Calculated properties

4H-SiC (P63mc), B on C's site next to S on C's site, 4H polytype, charge +1, Cs symmetry by RPBE at r2SCAN's lattice → mean separation of the defect's boron atom from 4 neighbouring silicon atoms 1.902 Å